[harmonic transition-state theory on optB88-vdW//rev-vdW-DF2] reaction SiH3CH3* → CH3* + SiH3* on Ni/Si-terminated NiSi(111) precovered with 1.9 dmap per nm², 1.54 nm² cell, dmap: 1-dimethylamino-2-propoxide (remark: the same calculation in rev-vdW-DF2 missed its lab check on clean surfaces' barriers; the layer has a lower arrangement that the search missed; a lower path, on which other bonds change too, may exist): log10(k_rev/s⁻¹) at 300 °C, per site at unit coverages = -13.5, log10 of the reactive sticking coefficient at 300 °C, neglecting site blocking by the layer = -16.4